Co substituting for Pt in B20 PtAl (space group P213) (1 in 32) was studied in vdW-DF-cx (remark: doubtful), where its electronic density of states near the Fermi level (within about 0.4 eV) equals 0.248 states/eV per atom. Within rVV10, indium-site cadmium in InNi3 (space group #194) (1 in 6) (remark: doubtful: it includes the strain energy of another functional's geometry) is found to have an energy of substitution of 0.67 eV. The (110) surface of V3W (space group Fm-3m) (8.5 Å film) was studied in HISS, where its work function Φ equals 4.98 eV. Within r2SCAN, a (11-20)-oriented surface of CrRbSe2 (space group #160) (7.6 Å film) is found to have a surface energy of 0.45 J m-2. A (100)-oriented surface of Ta2Ge (space group #62) (10.2 Å film) was studied in HSE06, where its work function Φ equals 3.61 eV. W2NbTiN4 (space group #38) was studied in MS-PBEl, where its electronic density of states near the Fermi level (within about 0.4 eV) equals 0.274 states/eV per atom. Within HSE06, a (11-20)-oriented surface of ZnAgAu2 (space group #166) (8.6 Å film) (remark: doubtful: it includes the strain energy of another functional's geometry) is found to have a surface energy of 0.88 J m-2. Within PBEsol, a (110)-oriented surface of Sr2Si (space group #62) (6.4 Å film) is found to have an average nearest-neighbor distance ⟨d_NN⟩ of 3.002 Å, a slab thickness between the outermost nuclei of 6.521 Å and a shortest interatomic contact of 2.616 Å.